adsorbate-free Si(001)-(2×1), reaction SiH2(g) → SiH2* (addition to dangling bonds; the Si atom bridges the two sites) at neighbouring atoms of two dimers in one row (bare Si and bare Si), 2.36 nm² cell | transition-state theory on RPBE//r²SCAN+rVV10 (remark: r2SCAN+rVV10 missed its lab check on barriers; a lower path may exist; a state with two lone dangling bonds may have a lower, spin-polarized form) | log k (base 10, s⁻¹) referenced to the adsorbed state, T = 400 °C: 5.2 | log k (base 10, s⁻¹) referenced to the adsorbed state, T = 600 °C: 7.0 | log k (base 10, s⁻¹) referenced to the adsorbed state, T = 800 °C: 8.1 | log k (base 10, s⁻¹) referenced to the adsorbed state, T = 1000 °C: 8.9
Nb (space group Im3̄m, no. 229), germanium-vacancy pair (Ge_{Nb}–V_{Nb}), in the lowest form on its migration path | DFT-r2SCAN (remark: the same calculation in PBEsol missed its lab check) | lowest eigenvalue of the elastic dipole tensor (positive for lattice expansion): -13.8 eV | second-largest principal component of the elastic dipole tensor (positive if the defect expands the lattice): -13.8 eV | maximum eigenvalue of the elastic dipole tensor Pij (positive = expansive): -11.0 eV
amorphous Al₂O₃ film surface with an areal OH density of 7.2/nm², WF6 adsorbed, 1.11 nm² cell | r²SCAN+rVV10 (remark: not checked against measurements; includes a surface proton's move; one patch of a glass that a learned potential made; the slab has a lower form) | ΔE_ads for the molecularly adsorbed state (negative = stable): -1.97 eV
Ru(Me-amd)(CO)2 adsorbed on Al-terminated RuAl(100), Me-amd: N,N'-dimethylacetamidinate | rev-vdW-DF2 (remark: some starts fell apart, so it may be short-lived) | smallest bond length between Ru of the adsorbate and Al of the surface: 2.45 Å | d_min(Ru_ads-Ru_surf): 3.06 Å | smallest bond length between N of the adsorbate and Al of the surface: 2.01 Å | smallest bond length between C of the adsorbate and Ru of the surface: 2.12 Å | smallest bond length between C of the adsorbate and Al of the surface: 2.17 Å | smallest bond length between O of the adsorbate and Al of the surface: 2.07 Å